Simulation summary

LDA predicts that ordered Sc₀.₅Al₀.₅N (P4/mmm, #123) has a volume per atom of 9.7 Å3/atom.